Computed values

AlCl3·(CH3)3CNH2 adduct preceding gas-phase protolysis to Al((CH3)3CNH)Cl2 and HCl, total electron spin 0
functional: ωB97X-D3(BJ)
entropy at 298 K and 1 bar relative to the separated reactants: -166.6 J/(mol K)
total Hirshfeld charge on the first reactant's atoms: -0.35 e

reactant-side complex (gas-phase insertion, TaCl5 + SiH2 → Ta(SiH2Cl)Cl4), total electron spin 0
functional: ωB97X-D3(BJ)
entropy at 298 K and 1 bar relative to the separated reactants: -146.4 J/(mol K)
Ta-H distance (additional bond between the two reactants): 1.95 Å
Ta-H Mayer bond order (additional bond between the two reactants): 0.40
total Hirshfeld charge on the first reactant's atoms: 0.05 e

reactant complex of the gas-phase reaction Hf(CH3O)(MeCp)2(CH3) + cyclo[OSiH2OSiH2] → Hf(OSiH2OSiH2OCH3)(MeCp)2(CH3), singlet; second reactant: a molecular model of a siloxane ring of two Si; surface modeled: silica
functional: ωB97X-D3(BJ)
entropy at 298 K and 1 bar relative to the separated reactants: -202.5 J/(mol K)
Hf-Si distance (additional bond between the two reactants): 3.05 Å
Hf-Si Mayer bond order (additional bond between the two reactants): 0.29
Hf-H distance (additional bond between the two reactants): 2.04 Å
Hf-H Mayer bond order (additional bond between the two reactants): 0.39
total Hirshfeld charge on the first reactant's atoms: 0.25 e

intermediate of the gas-phase reaction Hf(CH3O)3Cp + Si(NH2)4 → Hf(CH3O)2(NH2)Cp + Si(NH2)3(OCH3), singlet, with both the old and the new bonds; second reactant: a molecular model of an amino group; surface modeled: silicon nitride
functional: ωB97X-D3(BJ)
entropy at 298 K and 1 bar relative to the separated reactants: -240.5 J/(mol K)
Hf-N distance (additional bond between the two reactants): 2.40 Å
Hf-N Mayer bond order (additional bond between the two reactants): 0.44
total Hirshfeld charge on the first reactant's atoms: -0.08 e

reactant complex of the gas-phase oxidative addition Ir(acac)(CO) + H2O → IrH(acac)(OH)(CO), singlet; acac: acetylacetonate
functional: ωB97X-D3(BJ)
entropy at 298 K and 1 bar relative to the separated reactants: -144.2 J/(mol K)
total Hirshfeld charge on the first reactant's atoms: -0.24 e

reactant complex (RC) of HfCl4(g) + Si(OOH)(OSiH3)3(g) → Hf(OOSi(OSiH3)3)Cl3(g) + HCl(g), singlet; second reactant: a molecular model of a hydroperoxide; surface modeled: silica
functional: ωB97X-D3(BJ)
entropy at 298 K and 1 bar relative to the separated reactants: -211.6 J/(mol K)
Hf-O distance (shorter additional bond between the two reactants): 2.32 Å
Hf-O Mayer bond order (shorter additional bond between the two reactants): 0.33
Hf-O distance (longer additional bond between the two reactants): 2.34 Å
Hf-O Mayer bond order (longer additional bond between the two reactants): 0.27
total Hirshfeld charge on the first reactant's atoms: -0.20 e

pre-addition complex of WOF4 with N2H4 en route to W(NH2NH)(OH)F4 in the gas phase, total electron spin 0
functional: ωB97X-D3(BJ)
entropy at 298 K and 1 bar relative to the separated reactants: -152.0 J/(mol K)
total Hirshfeld charge on the first reactant's atoms: -0.33 e

product complex of the gas-phase ligand exchange Mo(N(CH3)2)4 + SiH2Cl2 → Mo(N(CH3)2)3Cl + SiH2ClN(CH3)2, total electron spin 0
functional: ωB97X-D3(BJ)
entropy at 298 K and 1 bar relative to the separated reactants: -215.7 J/(mol K)
N-Si distance (additional bond between the two reactants): 2.01 Å
N-Si Mayer bond order (additional bond between the two reactants): 0.52
total Hirshfeld charge on the first reactant's atoms: 0.43 e

encounter complex of Si(CH3)3(OCH3) and Si(OH)2(OSiH3)2 on the gas-phase pathway to Si(CH3)3(OSi(OH)(OSiH3)2) and CH3OH, singlet; second reactant: a molecular model of a geminal silanol; surface modeled: silica
functional: ωB97X-D3(BJ)
entropy at 298 K and 1 bar relative to the separated reactants: -187.3 J/(mol K)
total Hirshfeld charge on the first reactant's atoms: 0.12 e

reactant complex of the gas-phase reaction MoO2Br2 + SiH(OSiH3)3 → MoO2(Si(OSiH3)3)Br + HBr, singlet; second reactant: a molecular model of a hydride; surface modeled: silica
functional: ωB97X-D3(BJ)
entropy at 298 K and 1 bar relative to the separated reactants: -190.4 J/(mol K)
Mo-O distance (additional bond between the two reactants): 2.44 Å
Mo-O Mayer bond order (additional bond between the two reactants): 0.17
total Hirshfeld charge on the first reactant's atoms: 0.02 e

reactant complex of the gas-phase oxidative addition Ru(cymene) + SiH2Cl2 → RuH(SiHCl2)(cymene), triplet; cymene: p-cymene
functional: ωB97X-D3(BJ) (ωB97X-V for some structures)
entropy at 298 K and 1 bar relative to the separated reactants: -158.4 J/(mol K)

exit-channel complex of the gas-phase MoOF4 + Si(NH2)4 → MoO(NH2)F3 + SiF(NH2)3 reaction, singlet; second reactant: a molecular model of an amino group; surface modeled: silicon nitride
functional: ωB97X-D3(BJ)
entropy at 298 K and 1 bar relative to the separated reactants: -158.1 J/(mol K)
Mo-N distance (additional bond between the two reactants): 2.48 Å
Mo-N Mayer bond order (additional bond between the two reactants): 0.37
total Hirshfeld charge on the first reactant's atoms: -0.32 e

reactant complex of the gas-phase protolysis Pt(acac)2 + HCl → Pt(acac)Cl + Hacac, singlet; Hacac: acetylacetone (enol), acac: acetylacetonate
functional: ωB97X-D3(BJ)
entropy at 298 K and 1 bar relative to the separated reactants: -103.2 J/(mol K)
total Hirshfeld charge on the first reactant's atoms: 0.07 e

the product complex of the gas-phase ligand exchange Pt(CH3)2(cod) + BH3 → PtH(CH3)(cod) + BH2CH3, singlet; cod: 1,5-cyclooctadiene
functional: ωB97X-D3(BJ)
entropy at 298 K and 1 bar relative to the separated reactants: -159.0 J/(mol K)
Pt-B distance (additional bond between the two reactants): 2.28 Å
Pt-B Mayer bond order (additional bond between the two reactants): 0.28
Pt-H distance (additional bond between the two reactants): 1.85 Å
Pt-H Mayer bond order (additional bond between the two reactants): 0.30
total Hirshfeld charge on the first reactant's atoms: 0.27 e

intermediate formed when NbF5 undergoes gas-phase ligand exchange with AlH(CH3)2 to yield NbHF4 and Al(CH3)2F, spin multiplicity 1, containing both the breaking and the forming bonds
functional: ωB97X-D3(BJ)
entropy at 298 K and 1 bar relative to the separated reactants: -170.6 J/(mol K)
Nb-Al distance (additional bond between the two reactants): 2.98 Å
Nb-Al Mayer bond order (additional bond between the two reactants): 0.17
total Hirshfeld charge on the first reactant's atoms: -0.04 e

gas-phase VOCl3···AlH3 adduct formed prior to ligand exchange to VH(O)Cl2 and AlH2Cl, total electron spin 0
functional: ωB97X-D3(BJ)
entropy at 298 K and 1 bar relative to the separated reactants: -149.3 J/(mol K)
V-Al distance (additional bond between the two reactants): 2.68 Å
V-Al Mayer bond order (additional bond between the two reactants): 0.28
O-Al distance (additional bond between the two reactants): 1.89 Å
O-Al Mayer bond order (additional bond between the two reactants): 0.59
total Hirshfeld charge on the first reactant's atoms: -0.10 e